When ordered ZrW$_{0.5}$Mo$_{0.5}$ [P4mm] is calculated with PET-OMat-S (machine-learned potential), the elastic constant C44 is 51.41 GPa, the Poisson's ratio (Hill average) is 0.329, the longitudinal speed of sound in a polycrystal is 4.453 km/s, the transverse speed of sound in a polycrystal is 2.248 km/s and the elastic Debye temperature is 280.4 K.